At the r2SCAN level, LaAu$_{2}$Al$_{4}$ (Pnma, orthorhombic) shows a Bader volume averaged over La sites of 21.4 Å^3, a Bader volume averaged over Au sites of 34.4 Å^3 and a Bader volume averaged over Al sites of 10.8 Å^3. At the r2SCAN level, L12 PdCu3 (Pm-3m) shows a Bader volume averaged over Pd sites of 15.6 Å^3 and a Bader volume averaged over Cu sites of 11.3 Å^3. At the r2SCAN level, Zr$_{2}$NiSi$_{2}$ (C2/m, monoclinic) shows a Bader volume averaged over Zr sites of 14.6 Å^3, a Bader volume averaged over Ni sites of 14.3 Å^3 and a Bader volume averaged over Si sites of 18.3 Å^3. At the r2SCAN level, URuSn (P$\bar{6}$2m, hexagonal) shows a Bader volume averaged over U sites of 21.1 Å^3, a Bader volume averaged over Ru sites of 20.9 Å^3 and a Bader volume averaged over Sn sites of 20.5 Å^3. At the r2SCAN level, BaCe$_{2}$CoS$_{5}$ (I4/mcm, tetragonal) shows a Bader volume averaged over Ba sites of 26.1 Å^3, a Bader volume averaged over Ce sites of 19.4 Å^3, a Bader volume averaged over Co sites of 12.5 Å^3 and a Bader volume averaged over S sites of 26.7 Å^3. According to r2SCAN, Tl$_{2}$PdF$_{4}$ (C2/m, monoclinic) has a Bader volume averaged over Tl sites of 27.9 Å^3, a Bader volume averaged over Pd sites of 20.7 Å^3 and a Bader volume averaged over F sites of 14.2 Å^3. According to r2SCAN+U, YCrO$_{4}$ (I4$_{1}$/a, tetragonal) has a Bader volume averaged over Y sites of 11.9 Å^3, a Bader volume averaged over Cr sites of 7.1 Å^3 and a Bader volume averaged over O sites of 12.8 Å^3. At the r2SCAN+rVV10 level, C$_{5}$H$_{5}$ON$_{3}$ (P$\bar{1}$, triclinic) shows a Bader volume averaged over C sites of 8.4 Å^3, a Bader volume averaged over H sites of 4.6 Å^3, a Bader volume averaged over O sites of 16.8 Å^3 and a Bader volume averaged over N sites of 15.3 Å^3. At the r2SCAN level, U$_{3}$Al$_{2}$Si$_{3}$ (I4cm, tetragonal) shows a Bader volume averaged over U sites of 22.2 Å^3, a Bader volume averaged over Al sites of 13.3 Å^3 and a Bader volume averaged over Si sites of 24.1 Å^3. According to r2SCAN, CsRbCN$_{2}$ (Cm, monoclinic) has a Bader volume averaged over Cs sites of 35.3 Å^3, a Bader volume averaged over Rb sites of 27.7 Å^3, a Bader volume averaged over C sites of 7.2 Å^3 and a Bader volume averaged over N sites of 21.4 Å^3. At the r2SCAN+U level, Sr$_{2}$FeScO$_{5}$ (Cmc2$_{1}$, orthorhombic) shows a Bader volume averaged over Sr sites of 15.6 Å^3, a Bader volume averaged over Fe sites of 9.1 Å^3, a Bader volume averaged over Sc sites of 8.7 Å^3 and a Bader volume averaged over O sites of 14.3 Å^3. According to r2SCAN+rVV10, C$_{22}$H$_{42}$Cl$_{4}$N$_{4}$Pd (C2/m, monoclinic) has a Bader volume averaged over N sites of 10.9 Å^3, a Bader volume averaged over H sites of 6.4 Å^3, a Bader volume averaged over Pd sites of 21.9 Å^3, a Bader volume averaged over C sites of 8.9 Å^3 and a Bader volume averaged over Cl sites of 31.6 Å^3.